Ge on La's site next to interstitial O in hexagonal La2O3 [P-3m1] (charge +2, spin 1/2, about C1 symmetry, nucleus: La with 7 O at 2.34 to 2.81 Å, 4.78 Å from the atom with the most spin) was studied in DD-PBE0 on HSE06 geometries (remark: the isotropic part lacks core polarization), where its isotropic ¹³⁹La hyperfine coupling a equals 7.28 MHz and its axial ¹³⁹La hyperfine coupling b (A∥ = a + 2b) equals 1.44 MHz.